DFT results

We ran PBEsol on HfO₂:Cd (3.12 cat%) in the monoclinic P21/c phase with compensating V_O on 1.56% of sites (unstressed, disorder represented by a single Hf₃₁CdO₆₃ quasirandom cell) (remark: not checked against measurements) and found that its tr(ε∞)/3 is 4.92.
We ran r²SCAN+rVV10 on polar orthorhombic (Pca21) Hf0.5Zr0.5O2 with Cr on 12.5% of the cation sites and compensating vacancies on 3.12% of the O sites (stress-free, one quasi-random Hf14Zr14Cr4O62 cell) (remark: not checked against measurements) and found that its tr(ε∞)/3 is 4.97.
When m-HfO₂ (space group P21/c) with substitutional Gd at 3.12% and Sc at 3.12% of cation sites plus charge-compensating vacancies at 1.56% of O sites (unstressed, disorder represented by a single Hf₃₀GdScO₆₃ quasirandom cell) is calculated with LDA (remark: not checked against measurements), the tr(ε∞)/3 is 4.94.
When monoclinic ZrO₂ (P21/c) alloyed with In and Nb at 6.25% and 6.25% of the metal sites, respectively (unstressed, disorder represented by a single Zr₂₈In₂Nb₂O₆₄ quasirandom cell) is calculated with LDA (remark: not checked against measurements), the tr(ε∞)/3 is 5.39.
When m-Hf₀.₅Zr₀.₅O₂ (space group P21/c) with substitutional La at 6.25% and Sc at 6.25% of cation sites plus charge-compensating vacancies at 3.12% of O sites (unstressed, disorder represented by a single Hf₁₄Zr₁₄La₂Sc₂O₆₂ quasirandom cell) is calculated with r²SCAN+rVV10 (remark: not checked against measurements), the tr(ε∞)/3 is 4.67.
We ran r2SCAN on ZrO₂:Sc,Cl (P21/c monoclinic) with 3.12% cation-site Sc and 1.56% anion-site Cl (unstressed, disorder represented by a single Zr₃₁ScO₆₃Cl quasirandom cell) (remark: not checked against measurements) and found that its tr(ε∞)/3 is 4.90.
We ran HSE06 on monoclinic Hf₀.₅Zr₀.₅O₂ (P21/c) alloyed with Y and Nb at 12.5% and 12.5% of the metal sites, respectively (unstressed, disorder represented by a single Hf₁₂Zr₁₂Y₄Nb₄O₆₄ quasirandom cell) (remark: not checked against measurements) and found that its tr(ε∞)/3 is 4.46.
When P42/nmc tetragonal Hf₀.₅Zr₀.₅O₂, Al on 6.25% of cation sites, compensating O vacancies on 1.56% of O sites (unstressed, disorder represented by a single Hf₁₅Zr₁₅Al₂O₆₃ quasirandom cell) is calculated with LDA (remark: not checked against measurements; the cell is held, and may deform if free), the tr(ε∞)/3 is 5.27.
We ran LDA on Al- and V-codoped o-HfO₂ (Pca2₁), Al at 6.25% and V at 6.25% of the cation sublattice (unstressed, disorder represented by a single Hf₂₈Al₂V₂O₆₄ quasirandom cell) (remark: not checked against measurements) and found that its tr(ε∞)/3 is 5.44.
When monoclinic HfO₂ (P21/c) alloyed with In and Ta at 3.12% and 3.12% of the metal sites, respectively (unstressed, disorder represented by a single Hf₃₀InTaO₆₄ quasirandom cell) is calculated with LDA (remark: not checked against measurements), the tr(ε∞)/3 is 5.01.
We ran r²SCAN+rVV10 on Y,Ti-codoped polar orthorhombic (Pca2_1) HfO₂ with Y on 6.25% and Ti on 3.12% of the cation sites and compensating vacancies on 1.56% of the O sites (unstressed, disorder represented by a single Hf₂₉Y₂TiO₆₃ quasirandom cell) (remark: not checked against measurements) and found that its tr(ε∞)/3 is 4.72.
We ran r2SCAN on P42/nmc tetragonal HfO₂, In on 12.5% of cation sites, compensating O vacancies on 3.12% of O sites (unstressed, disorder represented by a single Hf₂₈In₄O₆₂ quasirandom cell) (remark: not checked against measurements; the tetragonal cell is distorted, and is tetragonal only on average; the cell is held, and may deform if free) and found that its tr(ε∞)/3 is 4.67.
We ran HSE06 on Ti-substituted Hf₀.₅Zr₀.₅O₂ with the tetragonal P42/nmc structure and an Ti cation fraction of 3.12% (unstressed, disorder represented by a single Zr₁₆Hf₁₅TiO₆₄ quasirandom cell) (remark: not checked against measurements) and found that its tr(ε∞)/3 is 4.63.
We ran r²SCAN+rVV10 on HfO₂:Yb (12.5 cat%) in the monoclinic P21/c phase with compensating V_O on 3.12% of sites (unstressed, disorder represented by a single Hf₂₈Yb₄O₆₂ quasirandom cell) (remark: not checked against measurements) and found that its tr(ε∞)/3 is 4.44.
When Y,Ti-codoped polar orthorhombic (Pca2_1) Hf₀.₅Zr₀.₅O₂ with Y on 6.25% and Ti on 3.12% of the cation sites and compensating vacancies on 1.56% of the O sites (unstressed, disorder represented by a single Zr₁₅Hf₁₄Y₂TiO₆₃ quasirandom cell) is calculated with r²SCAN+rVV10 (remark: not checked against measurements), the tr(ε∞)/3 is 4.87.
We ran PBEsol on P42/nmc tetragonal ZrO₂:(Ga,F), Ga on 3.12% of cation sites, F on 1.56% of anion sites (unstressed, disorder represented by a single Zr₃₁GaO₆₃F quasirandom cell) (remark: not checked against measurements) and found that its tr(ε∞)/3 is 5.50.